crystal  system  theory  remark  shortest bond length Ru-H [Å]  longest bond length Ru-H [Å]  shortest bond length Ru-Ru [Å]  longest bond length Ru-Ru [Å]
H/Ru(0001) (1 ML, fcc hollow)  surface Ru atom (bonded to 2 H and 9 Ru; level with the adsorbate-free surface's top heavy atom) beside reacted SiH2(NHtBu)2 (turned into C8H23N2Si (with H from the slab, on Ru)), coverage 0.63 per nm²  r2SCAN+rVV10  other products may be lower  1.87  1.88  2.59  2.71